## Tm2TeS2 (space group Immm), temperature: 300
r2SCAN+rVV10 results
lattice thermal conductivity along the most conductive direction at 300 K (BTE, r2SCAN): 5.64 W m-1 K-1
average lattice thermal conductivity κL at 300 K without isotope scattering (Boltzmann transport equation, r2SCAN): 4.41 W m-1 K-1
4ph share of heat-carrying phonon scattering at T = 300 K in vdW-corrected r2SCAN: 25 %
Λ at κ_cum/κL = 0.5 (r2SCAN phonon BTE, 300 K): 20.4 nm
a-axis lattice thermal conductivity at 300 K (r2SCAN, phonon BTE): 5.64 W m-1 K-1
phonon thermal conductivity along b at 300 K from r²SCAN Boltzmann transport calculations: 4.87 W m-1 K-1

## BaCoN (space group Cmcm)
r²SCAN results
ρ_calc: 5.42 g/cm^3
cohesion energy: 4.38 eV per atom